According to MACE-MPA-0+D3(BJ) (machine-learned potential), MgSn3O4 (C2/m) has a Voigt–Reuss–Hill shear modulus of 14.78 GPa, an E_Hill of 39.52 GPa and a Voigt-Reuss-Hill Poisson ratio ν_VRH of 0.337.
According to GGA-PBEsol, the (11-20) face of NiAs-type ScTe (10.1 Å film) has an electronic density of states near the Fermi level (within about 0.2 eV) of 0.871 states/eV per atom.
At the r²SCAN+SOC level, a niobium dopant on a tungsten site in V3W (P4/mmm) (1 in 8) shows an electronic density of states near the Fermi level (within about 0.4 eV) of 1.334 states/eV per atom.
According to BEEF-vdW, a neutral B interstitial in CaCu6As2 (P4/mmm) (36-atom cell) has an electronic density of states near the Fermi level (within about 0.4 eV) of 0.304 states/eV per atom.
At the GGA-PBEsol level, TiWN2 (P3m1) shows a mean atomic volume of 11.7 Å³ per atom.
According to HSE, the (10-10) surface of MgCd2S3 (P-3m1) (6.5 Å film) has an electron affinity χ of 3.68 eV.
According to HSE03, the (10-10) surface of Y3Cu2In3 (P-62m) (6.5 Å film) (remark: doubtful) has an electronic density of states near the Fermi level (within about 0.2 eV) of 0.947 states/eV per atom.
At the PET-OMAD-S (machine-learned potential) level, a phosphorus dopant on a sulfur site in Ta2NbIn2S6 (C2) (1 in 18) shows a substitutional energy of 1.44 eV.
At the r²SCAN level, a neutral interstitial fluorine atom in SrCoAsO6 (P312) (27-atom cell) shows a computed occupied-unoccupied gap of 0.289 eV.
According to SevenNet-0 (machine-learned potential), V substituting for Ti (site 2 of 2) in D024 TiPt3 (P63/mmc) (1 in 8) has a substitutional energy of 1.66 eV.
At the GGA-PBEsol level, neutral antisite magnesium on the aluminum sublattice in Mg4Pt5Al (P4/mmm) (40-atom cell, from the pure elements) shows an E_f of 0.42 eV.
At the r²SCAN level, Mo3Rh (Pm-3n) shows a unit-cell parameter a of 4.961 angstrom, a theoretical density of 10.63 g/cc, a ⟨d_NN⟩ of 2.554 angstrom and a mean interatomic distance between rhodium and its 12 nearest neighbouring atoms of 2.773 angstrom.
According to r²SCAN, Pt2Ag (P3) has an electronic density of states near the Fermi level (within about 0.4 eV) of 0.773 states/eV per atom.
According to optPBE-vdW, Ba2Sn3O8 (C2/m) has an average electron effective mass of 0.37 m_0.
According to r²SCAN, In2Ga5P2As5 (Cm) has a unit-cell parameter a of 13.44 angstrom, a lattice parameter b of 4.046 angstrom and a lattice constant c of 12.18 angstrom.
At the r²SCAN level, an yttrium dopant on a calcium site (16-fold site) in Ca2Pt5P2 (P4/mmm) (1 in 8) shows a unit-cell parameter a of 4.144 angstrom, a lattice constant c of 8.709 angstrom, an average bond length at the dopant site (16 nearest neighbors) of 3.102 angstrom and a relative variation of the volume per atom of 0.182 %.